Calculated properties

Within r2SCAN meta-GGA, BiOF [Pnma] is found to have a shear elastic modulus of 31.6 GPa, a tensile modulus of 79.0 GPa, a Poisson's ratio of 0.25, a density ρ of 9.03 g/cm3, a modulus of hydrostatic compression of 51.3 GPa and a universal anisotropic index of 0.53. As measured, BiOF (zavaritskite, P4/nmm) has a density of 9 g/cm³ (synthetic).

Within r2SCAN meta-GGA, orthorhombic NiSbTe [Pmn2_1] is found to have a shear elastic modulus of 41.7 GPa, a tensile modulus of 108 GPa, a Poisson's ratio of 0.29, a density ρ of 7.74 g/cm3, a modulus of hydrostatic compression of 86.5 GPa and a universal anisotropic index of 0.22.

Within r²SCAN+rVV10, trigonal GeAsTe3 [P-31m] is found to have a shear elastic modulus of 14.5 GPa, a tensile modulus of 37.0 GPa, a Poisson's ratio of 0.28, a density ρ of 5.78 g/cm3, a modulus of hydrostatic compression of 24.1 GPa and a universal anisotropic index of 2.9.

Within r2SCAN meta-GGA, monoclinic Y4Ni2SnGe4 [C2/m] is found to have a shear elastic modulus of 52.1 GPa, a tensile modulus of 132 GPa, a Poisson's ratio of 0.26, a density ρ of 6.68 g/cm3, a modulus of hydrostatic compression of 92.4 GPa and a universal anisotropic index of 0.22.

Within r²SCAN+rVV10, tetragonal Ba2RhN [P4/mmm] is found to have a shear elastic modulus of 23.8 GPa, a tensile modulus of 62.3 GPa, a Poisson's ratio of 0.31, a density ρ of 5.37 g/cm3, a modulus of hydrostatic compression of 49.7 GPa and a universal anisotropic index of 5.3.

triclinic C11H10ClNO2S [P-1] was studied in r²SCAN+rVV10, where its shear elastic modulus equals 5.2 GPa, its tensile modulus equals 13.5 GPa, its Poisson's ratio equals 0.30, its density ρ equals 1.53 g/cm3, its modulus of hydrostatic compression equals 10.4 GPa and its universal anisotropic index equals 3.4.

tetragonal TiCoZn [P4mm] was studied in r2SCAN meta-GGA, where its shear elastic modulus equals 72.7 GPa, its tensile modulus equals 184 GPa, its Poisson's ratio equals 0.27, its density ρ equals 7.06 g/cm3, its modulus of hydrostatic compression equals 132 GPa and its universal anisotropic index equals 0.34.

orthorhombic Sc6Ru5Zn [Immm] was studied in r2SCAN meta-GGA, where its shear elastic modulus equals 59.9 GPa, its tensile modulus equals 157 GPa, its Poisson's ratio equals 0.31, its density ρ equals 7.03 g/cm3, its modulus of hydrostatic compression equals 138 GPa and its universal anisotropic index equals 0.13.